Crystal	Symmetry	Method	Result	measured
B1 magnesium selenide	-	hybrid DFT (HSE06)	computed least direct gap 3.52 eV	MgSe (zincblende, F-43m): band gap = 4.0 eV
nickel niobate	C2/c, No. 15	r²SCAN+U+rVV10	computed least direct gap 3.62 eV	NiNb2O6 (columbite-type orthorhombic, Pbcn): band gap = 2.2 eV
Na3Sr3Bi2P	P-62m, No. 189	hybrid DFT (HSE06)	computed least direct gap 1.16 eV	-
Bi2GeS4	R-3m	hybrid DFT (HSE06)	computed least direct gap 1.22 eV	-
tetragonal double perovskite Sr2GaSbO6	-	hybrid DFT (HSE06)	computed least direct gap 3.34 eV	-
GaSb3O6	Cmc2_1, No. 36	hybrid DFT (HSE06)	computed least direct gap 4.12 eV; computed band gap with spin-orbit coupling 3.99 eV	-
ordered LiI0.2Cl0.8	R-3m, No. 166	hybrid DFT (HSE06)	computed least direct gap 4.23 eV	-
wurtzite lithium bromide	-	hybrid DFT (HSE06)	computed least direct gap 6.15 eV	LiBr (NaCl structure, Fm-3m): band gap = 7.6 eV